Simulation summary

Compound & System & Functional & Remark & Intrinsic coercive field from the path's steepest slope (forward) [MV/cm] & Intrinsic coercive field from the path's steepest slope (backward) [MV/cm] \\
\hline
wurtzite-type Al0.67Sc0.33N with calcium substituted on 4.17% and titanium on 4.17% of the cation sites & stress-free, one quasi-random Al28Sc16Ti2Ca2N48 cell, uniform polarization reversal through the layered hexagonal structure & DFT (PBEsol) & the same calculation in r2SCAN+rVV10 missed its lab check; probably an upper bound; real films switch at far lower fields & 7.0 & 6.4 \\